First-principles data

compound  space group  system  theory  remark  ρ_film (5 nm, 295 K) [μΩ-cm]  ρ_film (10 nm, 295 K) [μΩ-cm]  ρ_film (20 nm, 295 K) [μΩ-cm]
Pt2CuIn  P4/mmm  (110) top surface, current along [001], single crystal with fully diffuse surfaces  r2SCAN + a Boltzmann size-effect model  not checked against measurements; its bulk resistivity comes from a calculation that missed its lab check  12.7  9.34  7.38